First-principles data

| formula | system | functional | remark | result |
|---|---|---|---|---|
| zinc incorporated on the aluminum sublattice at the Σ5 (310) symmetric tilt grain boundary about [001] in CsCl-type RuAl | 1.18 at/nm² of solute | PBEsol + Landauer transport | the same calculation in r2SCAN missed its lab check on pure metals' clean boundaries; may not be converged | RA_doped − RA_clean 0.030 fΩ m²; Sharvin-corrected specific resistance 2.28 fΩ m²; 1 − T̄ (T̄ = mean electron transmission probability) 74.9 %; Landauer–Büttiker conductance per unit area 0.3290 ×10¹⁵ S/m² |
| interstitial O at the asymmetric 52.2° grain boundary (3 -4 0)/(2 -11 10) (Σ75) in bcc Mo | site ranked 104 of 142 from the most stable by a learned potential, 0.67 solute atoms per nm² | r2SCAN + Landauer transport | this method missed its lab check on pure metals' clean boundaries | RA_doped − RA_clean 0.049 fΩ m²; Sharvin-corrected specific resistance 0.994 fΩ m²; mean electron reflection probability for incidence from the (3 -4 0) grain 54.3 %; mean electron reflection probability for incidence from the (2 -11 10) grain 53.6 %; Landauer–Büttiker conductance per unit area 0.5426 ×10¹⁵ S/m² |
| ruthenium-containing Σ = 5 (001) twist boundary in face-centred cubic Cu | taking the place of copper atoms, 3.13 solute atoms per square nanometre | PBEsol + Landauer transport | the same calculation in r2SCAN missed its lab check on pure metals' clean boundaries; what a magnetic solute adds depends strongly on the functional; the functionals differ on the solute's moment; may not be converged; its magnetic state is unsure | RA_doped − RA_clean 0.455 fΩ m²; Sharvin-corrected specific resistance 0.615 fΩ m²; 1 − T̄ (T̄ = mean electron transmission probability) 40.6 %; Landauer–Büttiker conductance per unit area 0.6599 ×10¹⁵ S/m² |
| B at the (10-11)[1-210] symmetric tilt grain boundary in hcp Ru | interstitial, 1.52 solute atoms per nm² | LAK + Landauer transport | the same calculation in r2SCAN missed its lab check on pure metals' clean boundaries; may not be converged | RA_doped − RA_clean 0.105 fΩ m²; Sharvin-corrected specific resistance 0.393 fΩ m²; 1 − T̄ (T̄ = mean electron transmission probability) 39.0 %; Landauer–Büttiker conductance per unit area 0.9932 ×10¹⁵ S/m² |